{"compound": "Zn2CdS3", "space_group": "Imm2", "system": "ε_biax = +1% in the (100) plane", "method": "DFT (PBE)", "strain energy [meV per atom]": 1.422, "⟨σ∥⟩ (tension positive) [GPa]": 1.171}